* In-Ga-Zn oxide (amorphous, 2:3:1 metal atomic ratio), O atom (bonded to 1 In, 1 Ga and 1 Zn; 2.88 Å from the defect) at an O vacancy holding two H (charge +2; as one H on metal and a hydroxyl; the missing O was bonded to 1 In and 2 Ga; nearest metals Ga at 1.9 Å, In at 2.1 Å, Ga at 2.5 Å, In at 3.1 Å and Ga at 3.5 Å): r2SCAN (remark: not checked against measurements; a learned potential made the glass; without the cell's charged background, about 0.2 eV higher per unit of positive charge; with the core hole its sign may differ) initial-state O 1s binding-energy shift (relative to its element's mean in the defect-free film) -0.33 eV, initial-state O 1s binding-energy shift (relative to the same atom without the defect) 0.11 eV
* clean (110) surface of tungsten, surface W atom (bonded to 10 W, and to 2 C and Mo of the adsorbate; 0.1 Å above the adsorbate-free surface's top heavy atom) beside intact adsorbed Mo(C6H6)2, coverage 0.88 per nm²: r2SCAN ΔSCF on r2SCAN+rVV10 geometries (remark: its lab check passed, but had no case like this; partly dissociated, with a bond stretched by over 18%) core-level W 4f7/2 binding energy (from the Fermi level, calibrated to one measured line) 31.36 eV, core-level W 4f7/2 binding-energy shift (relative to the substrate's own line) -0.03 eV, initial-state part of the W 4f7/2 shift (relative to the substrate's own line) 0.08 eV, final-state (screening) part of the W 4f7/2 shift (relative to the substrate's own line) -0.11 eV
* low-density amorphous InGaZnO4 (5.53 g/cm³), O atom (bonded to 1 In and 2 Ga; 3.16 Å from the defect) at an O vacancy with one H 2.7 Å away (charge -1; as H on metal; the missing O was bonded to 1 Ga and 2 Zn; the metals nearest to the vacant site are Ga at 1.4 Å, Zn at 1.8 Å, Ga at 2.9 Å, Zn at 3.4 Å and Ga at 3.7 Å): LAK on r2SCAN geometries (remark: such values missed their lab check; a learned potential made the glass; metals trap two of the electrons, and in HSE06 such forms are almost never as stable as charge +1) quadrupole coupling C_Q of ¹⁷O 5.16 MHz
* MgO [Fm-3m], Ti on Mg's site, charge +1, spin 1/2, about D4h symmetry: HSE06 net spin on all the Mg atoms 0.01 electrons, net spin on all the O atoms 0.10 electrons, net spin on all the Ti atoms 0.89 electrons